Calculated properties

crystal	symmetry	case	functional	remark	γ$_{surf}$ [J m-2]
PtAu$_4$Ag	No. 36	(010)-oriented surface, 22.1-Å-thick slab	DFT-PBEsol	doubtful: the cells may differ in a second way, such as a distortion that only some of them made, so their differences needn't come from the stated change	1.25